Calculated properties

| Formula | Symmetry | Case | Theory | Remark | Result |
|---|---|---|---|---|---|
| NbSi2 | P6222 | Au on Nb's site, rich limits set by the pure elements or spontaneous vacancies, ignoring other compounds | optB86b-vdW on r²SCAN geometries | not checked against measurements | solution energy of Au under Nb-rich conditions, relative to bulk Au 3.40 eV; solution energy of Au under Si-rich conditions, relative to bulk Au 1.80 eV |
| added Mo atom in a-WO3 | - | defect charge +6, EF at mid-gap, mean over cells (lowest-energy site in each) | r²SCAN+rVV10 on r²SCAN geometries | not checked against measurements; a learned potential made the glass; the glass settled further in some cells | solution energy with bulk molybdenum as the reference state -7.24 eV; dissolution energy with respect to a free Mo atom -13.23 eV |
| an extra Fe atom in organosilicate glass (SiCOH) with one methyl group to each Si | - | charge -1, Fermi level at mid-gap, mean over cells' lowest sites | r2SCAN meta-GGA | not checked against measurements; the glass is a bond-switching model | solution energy with bulk iron as the reference state 5.23 eV; dissolution energy with respect to a free Fe atom 0.60 eV |
| an extra Pt atom in amorphous Ru50Zr50 | - | relaxed from the largest voids, mean over sites | PBEsol on r²SCAN geometries | not checked against measurements; a learned potential made the glass | solution energy with bulk platinum as the reference state -1.40 eV; E_sol at the TS of the minimum-barrier hop (vs. bulk Pt) -0.19 eV |
| ditantalum carbide | P-3m1 | Sc atom occupying a Ta lattice site, element-rich limits at μi = μi(pure element) or where a vacancy formation energy reaches zero, other compounds neglected | PBEsol on r²SCAN geometries | not checked against measurements | solution energy of Sc under Ta-rich conditions, relative to bulk Sc 0.60 eV; solution energy of Sc under C-rich conditions, relative to bulk Sc -0.40 eV |
| platinum dialuminide | Fm-3m | Os atom occupying a Pt lattice site, element-rich limits at μi = μi(pure element) or where a vacancy formation energy reaches zero, other compounds neglected | r2SCAN meta-GGA | not checked against measurements | solution energy of Os under Pt-rich conditions, relative to bulk Os 2.26 eV; solution energy of Os under Al-rich conditions, relative to bulk Os -0.64 eV |
| IrO2 | P42/mnm | interstitial S, most stable site, S takes a site of O and pushes that atom out, S next to 1 O, host O displaced off the lattice sites, S taken from H2S with release of H2 | RPBE on rescaled r²SCAN geometries | not checked against measurements | solution energy without ZPE correction 4.64 eV; solution energy with zero-point vibrational energy (ZPVE) evaluated at the r2SCAN level 4.61 eV |
| ScAl | Pm-3m | Pt atom occupying a Sc lattice site, element-rich limits at μi = μi(pure element) or where a vacancy formation energy reaches zero, other compounds neglected | optB86b-vdW on r²SCAN geometries | not checked against measurements; may not be converged with the cell's size | solution energy of Pt under Sc-rich conditions, relative to bulk Pt -0.65 eV; solution energy of Pt under Al-rich conditions, relative to bulk Pt -1.60 eV |